Simulation summary

barium mercury telluride BaHg2Te3 (space group P-62m, hexagonal); r²SCAN+rVV10; magnetic moment 0.00 μB/atom
B7 I1 Ni3 O13 (space group R3c, rhombohedral); r²SCAN+U; magnetic moment 0.00 μB/atom
SmSbS3 (space group Pnma); HSE06+D3 (remark: 4f moments left out); magnetic moment 0.00 μB/atom
F2 O1 (space group Aea2, orthorhombic); rev-vdW-DF2; magnetic moment 0.00 μB/atom
Cl3 O1 Ta1 (space group P4_2/mnm, tetragonal); r²SCAN+rVV10; magnetic moment 0.00 μB/atom
ordered In0.5Ga0.5Te (space group I4/mcm, tetragonal); HSE06+D3; magnetic moment 0.00 μB/atom
actinium zirconium niobium oxide AcZrNbO6 (space group P-31c, trigonal); PBE0; magnetic moment 0.00 μB/atom
O8 Sb1 Tl1 W2 (space group P-1, triclinic); DFT-r2SCAN; magnetic moment 0.00 μB/atom
Re1 S3 Se3 V1 W1 (space group P6_3, hexagonal); r²SCAN+rVV10; magnetic moment 0.00 μB/atom
lanthanum yttrium carbide La2YC2 (space group P-3m1, trigonal); DFT-r2SCAN; magnetic moment 0.00 μB/atom
Y3AgCuAuTe6 (space group P3); DFT-r2SCAN; magnetic moment 0.00 μB/atom
tungsten rhenium carbide WRe2C (space group P6_3/mmc, hexagonal); DFT-r2SCAN; magnetic moment 0.00 μB/atom
actinium tin oxide Ac8Sn4O3 (space group Pmm2, orthorhombic); r²SCAN+rVV10; magnetic moment 0.00 μB/atom
B2 Be1 S4 (space group I-4, tetragonal); HSEsol; magnetic moment 0.00 μB/atom
Al1 La1 O6 Si1 Sr1 (space group F-43m, cubic); DFT-HSE06; magnetic moment 0.00 μB/atom
Bi2O2(SO4) (space group C2/c); DFT-r2SCAN; magnetic moment 0.00 μB/atom
Bi1 Ca1 S4 Si1 (space group P4/nnc, tetragonal); DFT-r2SCAN; magnetic moment 0.00 μB/atom
K2 Pr1 S4 Sb1 (space group P-1, triclinic); r²SCAN+rVV10 (remark: 4f moments left out); magnetic moment 0.00 μB/atom
intermetallic MoReTc2 (space group P4_2/mmc, tetragonal); DFT-r2SCAN; magnetic moment 0.00 μB/atom
PbNb2O6 (space group Pbcn); DFT-r2SCAN; magnetic moment 0.00 μB/atom
Ruddlesden-Popper Sr2TiO4 (space group I4/mmm, tetragonal); DFT-r2SCAN; magnetic moment 0.00 μB/atom
H1 O1 Th1 (space group F-43m, cubic); DFT-r2SCAN (remark: the magnetic order is undecided); magnetic moment 0.17 μB/atom
Br2 P1 Tb2 (space group P-3m1, trigonal); DFT-r2SCAN (remark: 4f moments left out); magnetic moment 0.00 μB/atom
intermetallic Sc2Fe3Ga4 (space group Fmmm, orthorhombic); DFT-r2SCAN; magnetic moment 0.58 μB/atom
GeIrS2 (space group P21/c); r²SCANh; magnetic moment 0.00 μB/atom
Ge1 Hf2 O12 Ti3 (space group Pc, monoclinic); DFT-r2SCAN; magnetic moment 0.00 μB/atom
Cd2 P2 Se6 (space group R-3, rhombohedral); rev-vdW-DF2; magnetic moment 0.00 μB/atom
Au1 Pt2 Sb4 Y1 Zr2 (space group Cc, monoclinic); DFT-r2SCAN; magnetic moment 0.00 μB/atom
ThSi2-type YSi2; DFT-PBEsol; magnetic moment 0.00 μB/atom
magnesium ruthenium osmium boride Mg8Ru5Os3B32 (space group Pm, monoclinic); r²SCAN+rVV10; magnetic moment 0.00 μB/atom
Li3SnSb3Te7 (space group R3); DFT-r2SCAN; magnetic moment 0.00 μB/atom
AlB2-type MgB2 (space group P6/mmm); DFT-r2SCAN; magnetic moment 0.00 μB/atom